{"formula": "amorphous InGaZnO_x (In/Ga/Zn molar ratio 2/3/1)", "case": "Ga atom (bonded to 4 O at 1.84 to 1.93 Å), pristine, quenched model 6", "xc": "HSE06 on r²SCAN geometries", "remark": "such values missed their lab check; a learned potential made the glass", "quadrupole interaction constant C_Q of the ⁷¹Ga nucleus [MHz]": 26.1}
{"formula": "KTaO₃ (perovskite, 8 f.u. cell, 4 Na in place of K)", "case": "one quasi-random cell, stress-free, space group Pmmm, pseudocubic axes a ≤ b ≤ c", "xc": "LDA", "remark": "not checked against measurements; functionals give different space groups", "cell length a [Å]": 3.918, "lattice parameter b [Å]": 3.921, "lattice constant c [Å]": 3.926, "volume per formula unit [Å3]": 60.31, "average bond angle at anions shared by neighboring octahedra [degrees]": 167.5}